Calculated properties

## 15.8 O atoms/nm² at the interface between MnP-type NiSi(010) and MnP-type NiSi(010), listed from the bottom up, close-packed rows parallel
r2SCAN results
remark: an idealized interface; a lower structure may exist
σ$_{Bader}$(O): -26.7 e/nm²

## bcc-W(110)/O/fcc-Cu(111) heterostructure with oxygen at an areal density of 7 atoms/nm², listed from the bottom up, matched at 14:18 surface cells, strained by up to 1.3%, each crystal's close-packed rows turned from the last one's by 6°
r2SCAN results
remark: an idealized interface
σ$_{Bader}$(O): -8.3 e/nm²

## 15.5 O atoms/nm² at the interface between CsCl-type NiAl(110) and CsCl-type NiAl(110), listed from the bottom up, close-packed rows parallel
r2SCAN results
remark: an idealized interface; a lower structure may exist
σ$_{Bader}$(O): -27.3 e/nm²

## bcc-W(110)/O/bcc-W(110) with an interfacial O areal density of 28.2 nm⁻², listed from the bottom up, close-packed rows parallel
r2SCAN results
remark: an idealized interface; a lower structure may exist
σ$_{Bader}$(O): -30.4 e/nm²